Computed values

When a surface Hf atom (bonded to 6 O, and to Cl of the adsorbate; 1.5 Å below the adsorbate-free surface's top heavy atom) beside intact adsorbed SiH3Cl on hydroxylated monoclinic HfO2(-111), with 2.3 terminal OH and 2.3 bridging OH per nm² (coverage 0.76 per nm²) is calculated with r2SCAN ΔSCF on r2SCAN+rVV10 geometries (remark: its lab check passed, but had no case like this; partly dissociated, with a bond stretched by over 18%; its calibration, in a metal, may not carry over; at best metastable, as a reacted form is lower; less sure for a transition metal in a compound), the Hf 4f7/2 binding energy (referenced to the vacuum level of the adsorbate-free surface, calibrated to one measured line) is 21.54 eV.